Simulation summary

Calculations on the reaction Zr-O + H2 → Zr-H + H-O of one molecule with one Zr-O bond in Zr₂Al₂O₇ (amorphous) (at one 2.16 Å bond picked as typical, with the attacked Zr bonded to 6 O, and the leaving O to 1 Al and 2 Zr at angles of 117° and 125° to the bond, before the molecule comes) with r2SCAN+rVV10 (remark: a learned potential made the glass) yield a partial charge of the attacked zirconium from Bader analysis of 2.70 e and a net atomic charge of the leaving O from Bader analysis of -1.48 e.